Simulation summary

- Sn3GeO8 in Immm, neutral O vacancy, site 4h at 0 0.2 0.5, O-rich: DFT (r2SCAN) unrelaxed formation energy 4.64 eV, change of net moment 0.0 μB
- CdHgTe2 in P-4m2, interstitial Cd (Cd_i) diffusion, ion charge: 2, path: the easiest that leads in all three directions: r2SCAN+rVV10 on a learned potential's paths migration barrier in all three directions 0.51 eV
- DyCu4Ag in F-43m, (110) surface, ending in DyCu2Ag over 2 Cu: DFT (r2SCAN) work function 3.35 eV
- KCa4B3O9 in Ama2, Ca-site La (La_Ca), Wyckoff position 4a at (0, 0, 0.47), chemical potentials most favourable to the defect: r2SCAN with HSE06 band edges (remark: further charges may be stable) formation energy with Fermi level at valence band top (charge +1) -3.95 eV
- CdI2-type tin diselenide, Se-site Br (Br_Se): r2SCAN+rVV10 with HSE06 band edges transition level above valence band (+1/0) 1.28 eV, transition level below conduction band (+1/0) 0.02 eV
- La4SiAs2 in I-42d, (110) face, top layer a half-occupied layer of Si, then LaAs: r2SCAN+rVV10 mean surface energy 1.17 J/m², mean tensile surface stress averaged over directions 0.1 N/m
- dreyerite (BVO), vanadium-site Mo (Mo_V): r2SCAN with HSE06 band edges (remark: further charges may be stable) zero phonon line (hole capture at charge 0) 3.06 eV, relaxation energy (hole capture at charge 0) 1.02 eV, mean phonon energy (hole capture at charge 0) 86 meV, lower bound on the Huang Rhys factor (hole capture at charge 0) 11.8, classical barrier to nonradiative capture (hole capture at charge 0) 1.02 eV, emission peak if radiative (hole capture at charge 0) 2.04 eV
- ZnMgTe2 in I-42d, Te-on-Zn antisite defect (Te_Zn), in the growth limit that most favours this defect: r2SCAN+rVV10 with HSE06 band edges formation energy with Fermi level at valence band top (charge +2) 0.80 eV, formation energy with Fermi level at valence band top (charge +1) 1.07 eV, formation energy with Fermi level at valence band top (charge 0) 1.75 eV, formation energy with Fermi level at valence band top (charge -1) 3.39 eV, formation energy with Fermi level at valence band top (charge -2) 5.07 eV
- α-aluminum oxide, Al vacancy (V_Al): r2SCAN with HSE06 band edges (remark: further charges may be stable) transition level above valence band (-2/-3) 3.39 eV, transition level below conduction band (-2/-3) 4.70 eV
- TiInCoS3 in P2_1/m, (001) face, top layer S, then TiS, from the bulk band edges: hybrid DFT (HSE06) ionization energy 5.71 eV
- β-silicon nitride, vacancy-B pair (V_N–B_Si): DFT (r2SCAN) (remark: B_Si–v_N(-2) has rearranged away from the named sites) transition level above valence band (0/-2) 4.05 eV
- TaTlS3 in Pnma, H interstitial (H_i): hybrid DFT (HSE06) transition level above valence band (+1/0) 1.09 eV, transition level below conduction band (+1/0) 0.00 eV
- SnCuY3S7 in P6_3, (10-10) face, top layer a half-occupied layer of Cu, then S, from the bulk band edges: DFT (r2SCAN) electron affinity 4.15 eV
- ZnP2S6 in C2/c, N on S's site, site 8f at 0.15 0.44 0.58: r2SCAN with HSE06 band edges (remark: further charges may be stable) unpaired electrons (charge 0) 1, unpaired electrons (charge -1) 0.00
- cassiterite (tin dioxide), Zn-Ta pair (Zn_Sn–Ta_Sn): PBE0 binding energy (positive if they attract) (Ta_Sn(+1) + Zn_Sn(0) → Ta_Sn–Zn_Sn(+1)) 0.50 eV, binding energy (positive if they attract) (Ta_Sn(+1) + Zn_Sn(-1) → Ta_Sn–Zn_Sn(0)) 1.05 eV, binding energy (positive if they attract) (Ta_Sn(+1) + Zn_Sn(-2) → Ta_Sn–Zn_Sn(-1)) 1.39 eV
- zinc tin antimonide in I-42d, (101) face, top layer a half-occupied layer of Sb, then Zn: r2SCAN+rVV10 outer atoms move out from slab middle (Sb) -0.17 Å
- AlVO4 in I-4, (112) surface, ending in half a plane of O over AlV, from the bulk band edges: hybrid DFT (HSE06) electron affinity 4.68 eV
- HgMg2Se3 in Cc, Se vacancy (V_Se), Wyckoff position 4a at (0.37, 0.09, 0.12), chemical potentials most favourable to the defect: r2SCAN+rVV10 with HSE06 band edges formation energy with Fermi level in mid gap 1.93 eV
- Sr2GaSbO6 in I4/m, O vacancy, site 4e at 0 0 0.25: hybrid DFT (HSE06) (remark: further charges may be stable) transition level above valence band (+2/0) 2.40 eV, transition level below conduction band (+2/0) 0.84 eV
- Ta3TiO6 in R-3, (21-34) face, top layer TiO2 (out of Ta3TiO6), then TaO2 (out of Ta3TiO6), TiTa2O4 (out of Ta3TiO6), Ta3O4 (out of Ta3TiO6) and Ta3TiO6, from the bulk band edges: r2SCAN+U electron affinity 3.15 eV
- D019 Ti3In in P63/mmc, (10-11) surface, ending in 2 Ti over TiIn: DFT (r2SCAN) tensile surface stress averaged over directions 0.4 N/m
- In3Pd2 in P-3m1, (0001) face, top layer In, then Pd: DFT (r2SCAN) tensile surface stress averaged over directions 1.4 N/m
- Al2La4O9 in P2_1/c, (011) face, top layer O, then O and 2 Al, from the bulk band edges: hybrid DFT (HSE06) electron affinity 0.72 eV
- NiLa2O3F2 in Cccm, (131) face, top layer OF, then F: r2SCAN+U empty surface states below conduction bottom 0.41 eV, tensile surface stress averaged over directions 1.0 N/m